Computed values

When SrPdO3 (strontium palladium oxide) [Pnma] is calculated with r2SCAN+rVV10, the volume is 12.2 Å^3/atom.

When a phosphorus-on-sulfur substitution (P_{S}) in Ga2S3 (gallium sulfide) [Cmc21] is calculated with the study of a defect (r2SCAN, along one configuration coordinate), the FWHM of the defect emission band at 300 K is 0.44 eV and the Huang-Rhys factor of the defect is 24.3.

We ran r2SCAN on Li3Mg6HfTaO12 [F222] and found that its formation energy per atom is -2.94 eV per atom.

We ran r2SCAN on perovskite RhLaO3 and found that its formation energy per atom is -2.39 eV per atom.

We ran r2SCAN+rVV10 on cubic Si3N4 and found that its electron effective mass for density of states calculations is 0.83 m0, its density of states effective mass of holes mdh is 7.13 m0, its smallest splitting between the lowest and next conduction bands near the conduction band minimum is 0.00 eV, its m*e along the lightest axis is 0.40 m0, its effective electron mass mn* in the direction of largest mass is 0.40 m0 and its abs(Ec↑ − Ec↓) is 0.00 eV. When Si3N4 (amorphous) is measured, the electron mass is 0.5 m_e (film, approximate value).

When the (010) surface of SrLaRu2O6 (strontium lanthanum ruthenium oxide) [Pmn21] is calculated with r2SCAN, the WF is 4.32 eV.

We ran HSE06 on CeGe7O16 [C2] and found that its volume is 17.5 Å^3/atom.

We ran r2SCAN on AgInP2O7 [P21/c] and found that its B0 is 79 GPa.

We ran r2SCAN+rVV10 on AcSe2 (actinium selenide) [P21/c] and found that its mass per unit volume is 7.52 g/cm^3, its energy relative to competing phases is -88 meV per atom and its crystal binding energy relative to isolated atoms is 5.16 eV per atom.

We ran r2SCAN on GdAg24Al7F48 (gadolinium silver aluminum fluoride) [P-1] (remark: the magnetic order is undecided) and found that its magnetic moment is 0.09 μB/atom.

When CoScS (cobalt scandium sulfide) [F-43m] is calculated with r2SCAN, the magnetic moment is 0.00 μB/atom.

When AlCd2Mg2LiTe6 [C222] is calculated with HSE06+D3, the volume is 31.1 Å^3/atom.

We ran r2SCAN on the Zr-Zn compound Zr5Zn4 [Im-3m] and found that its elastic shear modulus is 38 GPa and its elastic modulus (E) is 101 GPa.

We ran r2SCAN on AlAs2O6 [P63] and found that its high-frequency dielectric constant ε∞ (r2SCAN) is 3.05.

When K4CaI6 (potassium calcium iodide) [R-3c] is calculated with r2SCAN, the magnetic moment is 0.00 μB/atom.

When the Ta-Fe compound Ta4Fe3 [P6/mmm] is calculated with r2SCAN, the elastic shear modulus is 106 GPa and the elastic modulus (E) is 270 GPa.